When Cd3SeTe2 (space group Pmm2) is calculated with rev-vdW-DF2, the ΔH_f is -0.52 eV per atom. When Hf2ZrIn (space group P4/mmm) is calculated with TM, the ΔH_f is -0.14 eV per atom. When WPt (space group Pmma) is calculated with PET-OMAD-S (machine-learned potential), the ΔH_f is -0.26 eV per atom. When antiperovskite Mn3PtN (space group Pm-3m) is calculated with r²SCAN (remark: not the ground state), the ΔH_f is -0.61 eV per atom.